crystal, space group, case, theory, remark, average DOS within approximately ±0.4 eV of the Fermi level [states/eV per atom]
Mg5Cd, "C2/m, monoclinic", "neutral Cd monovacancy, 36-atom simulation cell", GGA-PBE, -, 0.405
ordered GeS1.4Se0.6, "P3m1, trigonal", -, PBE+D3(BJ), doubtful, 0.154
ordered W0.5Mo0.5, "Pmm2, orthorhombic", -, rev-vdW-DF2, -, 0.552
monoclinic barium bismuthate, "C2/m, monoclinic", "neutral C in an interstitial position, 30-atom simulation cell", GGA-PBE, -, 0.043
Na9Cd2Ag16, "Cmmm, orthorhombic", two dopants in close proximity, GGA-PBEsol, -, 0.271
D022 ZrAl3, I4/mmm, -, WC, -, 0.362
CuInSSe, "P3m1, trigonal", -, GGA-PBE, -, 0.218
LiFeP, P4/nmm, "neutral Fe vacancy, 24-atom cell", r²SCAN, -, 0.423